Zr₂Ti₆Si₇Ge [Cm, no. 8], Zr_Ti⁰ defect (site 3 of 5), 32-atom cell | r2SCAN | DOS near EF (about ±0.4 eV) 0.356 states/eV per atom
In₂HfCl₂Br₄ [C2/m, no. 12], (001)-oriented surface, 6.0 Å film | HISS+SOC | calculated smallest valence-to-conduction band gap at the same k-point 4.383 eV
Ti₇FeIn₄N₄ [C2/m, no. 12], close pair | r2SCAN | DOS near EF (about ±0.4 eV) 0.506 states/eV per atom | spin polarization near EF -4.86 % | net μ_spin per cell 6.42 μ_B | largest single-site spin moment (m_max) 2.975 μ_B
Mg₅Pd₂Cu [Pbam, no. 55], Al_Mg defect (13-fold site), 1 in 20 | PBEsol | ΔE_sub -0.44 eV
MgCu2O3 [Pmmn], Cr substituting for Cu, 1 in 16 | HSE12 (remark: doubtful) | net μ_spin per cell 1.655 μ_B
La₃IrNi₂Sn₃ [P31m, no. 157], Ir_La⁰ defect, 27-atom cell | AM05 | DOS near EF (about ±0.4 eV) 0.583 states/eV per atom
W₅Mo₃ [Pmm2, no. 25], Va_Mo⁰ defect (next to 6 Mo and 2 W), 32-atom cell, W-rich | BEEF-vdW (remark: doubtful: it includes the strain energy of another functional's geometry) | E_form 3.23 eV
VTa₂NbC₄ [R3m, no. 160] | PBEsol+DMFT | calculated bandgap 0.00 eV
CaZn2P2 [P-3m1], (10-11) surface, 6.1 Å film | HSE06@PBE | calculated smallest valence-to-conduction band gap at the same k-point 1.756 eV
Pt₂NiCuAl₆ [Cm, no. 8] | PBEsol | DOS near EF (about ±0.2 eV) 0.214 states/eV per atom | isotropic shear modulus μ (Hill approximation) 81.77 GPa | modulus of elasticity (Hill average) 206.6 GPa | Poisson's ratio (Hill) 0.264 | longitudinal sound speed in the polycrystalline material 5.849 km s⁻¹ | vt (polycrystal) 3.314 km s⁻¹
Hf₅AlSn₂ [C2/c, no. 15], Va_Sn⁰ defect, 32-atom cell, from the pure elements | HSE06 (remark: doubtful: it includes the strain energy of another functional's geometry) | E_form 3.71 eV
WMoS₂Se₂ [Pmc2₁, no. 26], sheet, 2 layers | r2SCAN+D3(BJ) | electron affinity 4.01 eV
TaNb₇P₈ [Cmm2, no. 35], O_P defect (site 3 of 5), 6.25% O | r2SCAN | a 6.610 Å | b 6.650 Å | unit-cell parameter c 11.40 Å | mean dopant-site bond length (CN = 6) 2.457 Å | relative change in volume per atom -1.689 %
Fe7Ir [I4/mmm], (100) surface, 8.0 Å film | HSE06 (remark: doubtful) | spin polarization near EF -34.94 %
FePt₂, (10-10) film, about 15 Å thick, with Mn for the outermost Fe | HSE06 | calculated bandgap 0.00 eV
KAgF6 [R-3m], (11-20) surface, 7.7 Å film | LDA | E_vac − E_VBM 9.50 eV
CoPd₂Al₃ [P4/mmm, no. 123] | r2SCAN (remark: doubtful: it includes the strain energy of another functional's geometry) | E_f -0.77 eV/atom
Cu2InGaTe4 [I-42m], Al substituting for In, 1 in 4 | PBEsol | ΔE_sub -0.19 eV
Sn₂ZnO₃ [Pmn2₁, no. 31], Va_O⁰ defect (next to 2 Sn and 1 Zn), 24-atom cell, from the pure elements | vdW-DF-C09 (remark: doubtful: it includes the strain energy of another functional's geometry) | E_form 3.43 eV
GdTaO4 [P2/c], K substituting for Gd, 1 in 4 | PBEsol | net μ_spin per cell 19 μ_B | largest single-site spin moment (m_max) 6.783 μ_B
Ti5Pt4Pd [P4/mmm], (110) surface, 3.9 Å film | HSE06 (remark: doubtful: it includes the strain energy of another functional's geometry) | surface energy 2.12 J/m²
Mg2IrAl3 [R-3m], Au substituting for Ir, 1 in 8 | r2SCAN | a 5.263 Å | unit-cell parameter c 12.56 Å | mean dopant-site bond length (CN = 6) 2.642 Å | relative change in volume per atom 0.866 %
InTaO₄ [C2/m, no. 12] | OFR2 (remark: doubtful: it includes the strain energy of another functional's geometry) | E_f -2.41 eV/atom
α-P3N5 [C2/c], C substituting for N (site 2 of 3), 1 in 20 | HSE06 | ΔE_sub 3.76 eV
FrCs₃H₄O₄ [P1, no. 1] | PBEsol | vt (polycrystal) 1.450 km s⁻¹ | θD^el 184.5 K
TiNb₃Co₈Al₄ [Pm3̄m, no. 221] | AM05 | DOS near EF (about ±0.4 eV) 0.665 states/eV per atom | spin polarization near EF 16.09 % | largest single-site spin moment (m_max) 0.843 μ_B
MgRuRhSi [F-43m], Ga substituting for Si, 1 in 8 | r2SCAN+SOC | DOS near EF (about ±0.4 eV) 0.395 states/eV per atom
La2NiPtO6 [C2/m], neutral H interstitial, 30-atom cell | r2SCAN (remark: not the ground state) | net μ_spin per cell 5 μ_B | largest single-site spin moment (m_max) 1.594 μ_B
CeNbO₄ [C2/c, no. 15], (010)-oriented surface, 5.6 Å film | PBEsol+SOC | surface energy 1.22 J/m²
Fe₄Co₄SiGe₃ [Pm, no. 6] | r2SCAN | magnetic moment 1.23 μ_B/atom
TaNbAgS₄ [P3m1, no. 156], sheet, 1 layer | r2SCAN+D3(BJ) | ⟨dNN⟩ 2.446 Å | thickness d from the bottommost to the topmost atom 10.36 Å | a 3.359 Å
Y₃PtAl₃Ge₂ [P6̄2m, no. 189], Oᵢ⁰ defect, 27-atom cell | r2SCAN | maximum displacement of a host atom from its unrelaxed position 0.449 Å